Computed values

* single Ru atom on freestanding 1H-phase MoTe2 monolayer with two Te vacancies on opposite faces at nearest sites, transition-state structure for through-plane migration across the sheet: r2SCAN+rVV10 normal distance to the central plane of the 2D layer 0.00 angstrom, net Bader charge of Ru -0.37 e, atomic moment of ruthenium by Hirshfeld analysis 1.06 μ_B, net spin moment 2 μ_B, d_min(Ru–Mo) 2.34 angstrom, sheet deformation energy 2.35 eV
* one Ti atom on free-standing pristine monolayer 1H-MoS2, at 6% biaxial tension, at the transition state for passing through: r2SCAN+rVV10 (remark: the highest hop lies on one face, not in the crossing) normal distance to the central plane of the 2D layer 2.93 angstrom, net Bader charge of Ti 1.30 e, d_min(Ti–S) 2.34 angstrom, d_min(Ti–Mo) 3.11 angstrom, sheet deformation energy 0.24 eV